DFT results

DD-RSH-CAM gives Cr$_\text{i}$ in alpha-Al$_{2}$O$_{3}$ (remark: the guest may have taken a host atom's site) a distance from the Cr atom to its nearest neighbour, O (charge +4) of 1.76 Å and a distance from the Cr atom to its nearest neighbour, O (charge +3) of 1.91 Å.
HISS predicts that a Si DB with three O nearest neighbours near the Si(001)/SiO$_{2}$ interface (model #3) (3.6 Å into the amorphous SiO2 from interface 2, total charge 0, reaction: Si• + H2O → Si-OH + H) (remark: one path at one site in one model; the released atom ends up bonded, not free; not checked against measurements) has a forward barrier of 1.13 eV.
HSE06 on r2SCAN geometries gives an O atom (bonded to 1 In and 2 Ga; to 2 In and 2 Ga without the defect; 2.01 Å from the defect) at interstitial H (charge -1; as a hydroxyl; nearest metals Ga at 2.5 Å, In at 2.5 Å, Ga at 2.5 Å, Ga at 2.8 Å and In at 2.9 Å) in amorphous In-Ga-O with In:Ga = 1:5 (remark: such values missed their lab check; a learned potential made the glass; metals trap two of the electrons, and in HSE06 such forms are almost never as stable as charge +1) a quadrupole coupling C_Q of ¹⁷O of 5.30 MHz.
HSE gives a vacancy of Zr in monoclinic ZrO2 (space group P21/c) (charge -3, spin 1/2, about C1 symmetry, nucleus: Zr with 7 O at 2.06 to 2.28 Å, 4.08 Å from the atom with the most spin) (remark: this charge is never the stable one; the isotropic part is numerically unsure by about 3 MHz; the isotropic part lacks core polarization) a principal ⁹¹Zr hyperfine value (smallest in size) of -7.63 MHz, a principal ⁹¹Zr hyperfine value (middle in size) of -7.81 MHz and a principal ⁹¹Zr hyperfine value (largest in size) of -16.3 MHz.